DFT results

Compound; Space group; Case; Method; Remark; Result
HfZrO4; Pc; C on O's site next to interstitial H, on the O site with 1 Hf + 2 Zr neighbours at a mean 2.11 Å, net spin 0 μB at charge +3 and 1 μB at charge +2, in a metastable form at charge +2; DFT-r2SCAN; "it has rearranged away from the named sites; one charge is never the lowest (negative U); such values missed their lab check"; "structural relaxation energy of the q = +3 state from the atomic positions of the q = +2 state 2.29 eV; Huang–Rhys factor on the q = +3 potential energy surface, starting from the q = +2 structure 35; effective phonon energy ħΩ in charge state +3, along the +3/+2 configuration coordinate 64 meV; effective phonon energy ħΩ in charge state +2, along the +3/+2 configuration coordinate 42 meV"
monoclinic hafnia; -; barium–fluorine complex (Ba_Hf–F_i), charge 0, spin 1/2, about C1 symmetry, nucleus: O with 2 Hf at 2.08 to 2.23 Å, 1 O at 2.33 Å and 1 Ba at 2.43 Å, with the most spin; PBEsol on HSE06 geometries; a lower, rearranged state exists; "isotropic hyperfine interaction with the oxygen-17 nucleus -27.9 MHz; A_dip(¹⁷O) (A∥ = A_iso + 2A_dip) -79.5 MHz; ¹⁷O C_Q -8.10 MHz; N↑ − N↓ in the atom's Voronoi cell 0.521 electrons"
zincblende indium phosphide; -; calcium–vacancy complex (Ca_In–V_In), in the lowest form on its migration path; DFT-HSE06; "the pair may not be bound; a rival form or path lies close; the same calculation in r2SCAN missed its lab check"; "relaxation volume for q = -4, E_F at the VBM -5.5 Å^3; relaxation volume in charge state -4 with the Fermi level at the conduction band minimum -62.3 Å^3"
zincblende gallium phosphide; F-43m, No. 216; gold at an interstitial site (Au_i), in the lowest form on its migration path; DFT-PBEsol; "a rival form or path lies close; not checked against measurements"; "lowest of the three principal elastic dipole components, charge +1, Fermi level pinned to the VBM (positive = lattice dilation) 9.6 eV; middle principal elastic dipole moment at charge +1, Fermi level at VBM (sign convention: positive expands the crystal) 10.3 eV; largest principal value of the elastic dipole tensor in charge state +1 with the Fermi level at the VBM (positive for lattice expansion) 17.2 eV"
cubic ordered AlSb0.125As0.875; F-43m, No. 216; carbon at an interstitial site (C_i), an ordered alloy; DFT-HSE06; "a charge may not be stable; a lower state may be missing; this method missed its lab check"; lowest thermodynamically stable charge state -2 e
α-cristobalite SiO2(101) with 4.9 single silanols per nm²; -; "reaction Ta-O-H* + SiCl4 → Ta-O-SiCl3* + HCl (next cycle's ligand exchange; following O-H* + TaCl5 → O-TaCl4* + HCl and then O-TaCl4* + H2O → O-TaCl3(OH)* + HCl and then O-TaCl3(OH)* + H2O → O-TaCl2(OH)2* + HCl and then O-TaCl2(OH)2* + H2O → O-TaCl(OH)3* + HCl and then O-TaCl(OH)3* + H2O → O-Ta(OH)4* + HCl; the grafted Ta is bonded to one O and one OH of the surface), 1.63 nm² cell"; r²SCAN+rVV10; -; Δμ_⊥ per cell after the step vs. the surface before it (positive outward, any gas product removed) -0.18 e Å
amorphous In-Zn mixed oxide with a molar In-to-Zn ratio of 2:1; -; "O atom (bonded to 3 In and 1 Zn; 2.68 Å from the defect) at an O vacancy (charge +2; the missing O was bonded to 4 In; nearest metals In at 2.4 Å, In at 2.5 Å, In at 2.5 Å, In at 2.7 Å and Zn at 3.5 Å)"; LAK on r²SCAN geometries; "such values missed their lab check; a learned potential made the glass"; C_Q(¹⁷O) 3.12 MHz
Si–Ge bond cleavage in Si(GeH3)(OH)2-GeH3 (a cluster model of SiGe) by OH⁻ in aqueous solution; -; 4 further explicit waters, etchant at 1 mol/L, associative path; PBE0-D3(BJ)/SMD//B3LYP-D4; "this method missed its lab check; in ωB97M-V/SMD it lies below a neighboring minimum, so is no barrier from that side"; G(TS2) − G(separated reactants) for the Si–Ge bond-breaking step at 25 °C 8.6 kJ/mol
silicon-I; -; gold–manganese complex (Au_Si–Mn_i), charge +1, spin 3/2, about C3v symmetry, nucleus: Si with 4 Si at 2.34 to 2.42 Å and 1 Mn at 2.51 Å, 2.51 Å from the atom with the most spin, mean of 3 alike; DD-PBE0 on HSE06 geometries; "may be spin-contaminated; sensitive to the k-mesh"; N↑ − N↓ in the atom's Voronoi cell 0.063 electrons
reaction Si(SiH3)(OH)2-SiH3 + F⁻ (Si-Si cleavage, aqueous, Si cluster model); -; 4 further explicit waters, etchant at 1 mol/L, associative path; LC-ωPBE-D3(BJ)/SMD//B3LYP-D4; "this method missed its lab check; in ωB97M-V/SMD it lies below a neighboring minimum, so is no barrier from that side"; free energy of the third activated complex (H transfer) relative to the sum of the individual reactant free energies at 25 °C 39.2 kJ/mol
hexagonal TaN (tantalum nitride); P-62m, No. 189; iridium diffusion by exchange with a vacancy, on Ta's site, paired with a vacancy of Ta; DFT-r2SCAN; "not checked against measurements; may not be converged with the cell's size"; E_b(solute–vacancy), with E_b > 0 for attraction 0.07 eV
vitreous HfSiO4; -; reaction Si-O + CH3OH → Si-OCH3 + H-O of one molecule with one Si-O bond, at one 1.6 Å bond picked for a low transition state, with the attacked Si bonded to 4 O, and the leaving O to 1 Si and 1 Hf at an angle of 151° to the bond; rev-vdW-DF2 on r²SCAN+rVV10 geometries; "not checked against measurements; a learned potential made the glass; other bonds change too; the search is unsure in glasses with a metal"; energy of the pre-reaction complex relative to the gas-phase molecule and the bare glass -0.89 eV
Cu diffusion along the Σ13 (31-40)[0001] symmetric tilt grain boundary in hcp Ru; -; -; RPBE; the same calculation in r2SCAN missed its lab check; "E_m(Cu_Ru–V_Ru) along [0001] 1.52 eV; E_m(Cu_Ru–V_Ru) along [5-720] 1.63 eV; E_m of the Cu interstitial/interstitialcy along [0001] 1.41 eV; E_m of the Cu interstitial/interstitialcy along [5-720] 1.80 eV"
4H-SiC; P63mc; Mg on Si's site next to Mg on Si's site, 4H polytype, charge -1, spin 3/2, on the hexagonal site of Si and the quasi-cubic site of Si, about C1 symmetry, nucleus: Mg with 4 C at 2.05 to 2.17 Å, part of the defect, 2.07 Å from the atom with the most spin; r²SCAN on HSE06 geometries; the sign means little, as η is near 1; ²⁵Mg nuclear quadrupole coupling constant 11.8 MHz
GaF3(01-12) with one added GaF3 unit; -; reaction Ga(OCH3)* + F* + CH3OH(g) → Ga(OCH3)2* + HF(g) at the added Ga atom (originally bonded to 6 F), 2.01 nm² cell; HSE06-D3(BJ)//r²SCAN+rVV10; "not checked against measurements; a state may be metastable"; ΔE_uptake of the ligand -0.22 eV
gas-phase dissociation As(NEtMe)2(OH) → As(NEtMe)(OH) + NEtMe; -; -; ωB97M-V//ωB97X-D3(BJ); not checked against measurements; 0 K bond dissociation energy 2.56 eV